First-principles data

1. a free-standing (111) film of 6 cation layers cut from monoclinic (P21/c) ZrO2, bare, doped with 1 La for Zr and 1 interstitial H per 49 Å² cell, dopants in the outermost cation layer: LDA on r2SCAN+rVV10 geometries (remark: the same calculation in r2SCAN+rVV10 missed its lab check) energy change on moving La from the middle of the film to the given site (negative if favorable) -2.407 eV per La
2. m-Hf0.5Zr0.5O2 (001) slab in vacuum (P21/c, 6 cation layers), Hf/Zr alternating planes, 2×1 cell, bare surfaces, 2 La_Hf and 1 V_O per 53 Å² cell, dopants in the subsurface cation layer of the face whose vacuum level was lower before doping: r2SCAN+rVV10 (remark: this method missed its lab check; the doped film is only metastable) energy change on moving La from the middle of the film to the given site (negative if favorable) 0.002 eV per La